First-principles data

| Formula | Symmetry | Case | Method | Remark | Result |
|---|---|---|---|---|---|
| FeCo₂ | P3̄m1 | - | revPBE | - | density of states within about 0.2 eV of the Fermi level 0.986 states/eV per atom; mean Fermi velocity 3.074 10⁵ m/s; spin polarisation near the Fermi level -57.20 %; largest spin moment on one atom 2.366 μB |
| WO₂ | - | (110)-oriented film, ~10 Å thick | r2SCAN | - | density of states within about 0.2 eV of the Fermi level 0.353 states/eV per atom |
| CV₂ | - | (101̄0)-oriented film, ~10 Å thick | PBE | - | density of states within about 0.2 eV of the Fermi level 0.848 states/eV per atom |
| SrAlGe(112̄0) slab | P6̄m2 | 12.9-Å-thick slab | PBEsol+SOC | - | density of states within about 0.2 eV of the Fermi level 0.373 states/eV per atom |
| β′-CuZn | - | - | PBE | - | density of states within about 0.2 eV of the Fermi level 0.240 states/eV per atom; mean Fermi velocity 13.70 10⁵ m/s |
| PtPdSi2 | Pmc21 | (010) surface, 12.1 Å film | PBE | - | density of states within about 0.2 eV of the Fermi level 0.477 states/eV per atom |
| WCoAl | P3₁12 | - | PBEsol | - | density of states within about 0.2 eV of the Fermi level 0.720 states/eV per atom |
| ZrTaCN | R3m | (11-20) surface, 9.6 Å film | PBEsol | - | density of states within about 0.2 eV of the Fermi level 0.296 states/eV per atom |
| CaMg(112̄0) slab | R3̄m | 3.7-Å-thick slab | PBE | - | density of states within about 0.2 eV of the Fermi level 1.157 states/eV per atom |
| ZrSeTe | P3m1 | isolated sheet, 4L | PBE+D3(BJ) | - | density of states within about 0.2 eV of the Fermi level 0.250 states/eV per atom |
| CoFe(112̄0) slab | R3̄m | 7.5-Å-thick slab | PBEsol | doubtful | density of states within about 0.2 eV of the Fermi level 1.152 states/eV per atom; spin polarisation near the Fermi level -66.70 % |
| TiAl(112̄0) slab | P6̄m2 | 7.2-Å-thick slab | PBE | - | density of states within about 0.2 eV of the Fermi level 0.925 states/eV per atom |
| TaWMo(010) slab | Fmm2 | 11.5-Å-thick slab | PBE | - | density of states within about 0.2 eV of the Fermi level 0.723 states/eV per atom |
| TaPt₃(100) slab | Pmmn | 9.1-Å-thick slab | PBEsol | - | density of states within about 0.2 eV of the Fermi level 0.585 states/eV per atom |
| hcp Pd | P63/mmc | - | PBE | - | density of states within about 0.2 eV of the Fermi level 2.298 states/eV per atom; mean Fermi velocity 2.493 10⁵ m/s |
| Zr₂Au(100) slab | I4/mmm | 5.0-Å-thick slab | PBE | - | density of states within about 0.2 eV of the Fermi level 1.419 states/eV per atom |
| CeNiAs(112̄0) slab | P6₃/mmc | 4.0-Å-thick slab | PBEsol | doubtful | density of states within about 0.2 eV of the Fermi level 2.042 states/eV per atom; spin polarisation near the Fermi level 90.93 % |
| HfTaNbC₃ | P3m1 | - | r2SCAN | - | density of states within about 0.2 eV of the Fermi level 0.260 states/eV per atom |
| L12 NiAu₃ | - | - | PBE | doubtful | density of states within about 0.2 eV of the Fermi level 0.591 states/eV per atom; mean Fermi velocity 5.403 10⁵ m/s |
| TiMoC₂(112̄0) slab | R3̄m | 9.1-Å-thick slab | LDA | - | density of states within about 0.2 eV of the Fermi level 0.455 states/eV per atom |
| LaNiSi(110) slab | I4₁md | 7.4-Å-thick slab | PBE | - | density of states within about 0.2 eV of the Fermi level 0.704 states/eV per atom |
| TiNbN₂(112̄0) slab | P6̄m2 | 5.9-Å-thick slab | PBE | - | density of states within about 0.2 eV of the Fermi level 0.509 states/eV per atom; spin polarisation near the Fermi level 26.80 %; largest spin moment on one atom 0.273 μB |
| PdS₂(010) slab | Pbca | 8.4-Å-thick slab | LDA | - | density of states within about 0.2 eV of the Fermi level 0.332 states/eV per atom |
| W₂MoCrN₄(010) slab | Cm | 4.2-Å-thick slab | PBEsol | - | density of states within about 0.2 eV of the Fermi level 0.635 states/eV per atom; spin polarisation near the Fermi level 25.20 %; largest spin moment on one atom 0.846 μB |
| LaNiBN(100) slab | P4/nmm | 7.5-Å-thick slab | r2SCAN | - | density of states within about 0.2 eV of the Fermi level 0.474 states/eV per atom |
| NbWSi4 | P21/m | (010) surface, 9.1 Å film | PBE | - | density of states within about 0.2 eV of the Fermi level 0.570 states/eV per atom |
| Hf₂ZrSe₃Te₃ | Cm | isolated sheet, 2L | PBE+D3(BJ) | - | density of states within about 0.2 eV of the Fermi level 0.186 states/eV per atom |
| LuIn₃(111) slab | Pm3̄m | 7.7-Å-thick slab | PBE | doubtful | density of states within about 0.2 eV of the Fermi level 0.556 states/eV per atom |
| AuAgSn₂ | - | (101̄0)-oriented film, ~7 Å thick | PBE+D3 | - | density of states within about 0.2 eV of the Fermi level 0.554 states/eV per atom |
| Ni₂GeSi(010) slab | Pmc2₁ | 11.5-Å-thick slab | PBE | - | density of states within about 0.2 eV of the Fermi level 0.503 states/eV per atom |
| orthorhombic PtSi(001) slab | Pnma | 11.8-Å-thick slab | PBEsol | - | density of states within about 0.2 eV of the Fermi level 0.294 states/eV per atom |
| ZrTiN₂(010) slab | Pmmn | 8.9-Å-thick slab | PBE | - | density of states within about 0.2 eV of the Fermi level 0.445 states/eV per atom |